Computed values

RPBE run on diffusion of the pair of substitutional O and a vacancy on N sites along the Σ3 (111)[1-10] symmetric tilt grain boundary in rock-salt TiN (remark: not checked against measurements) finished: ΔE_seg (reference: same defect in bulk TiN, negative = segregation favored) = -0.16 eV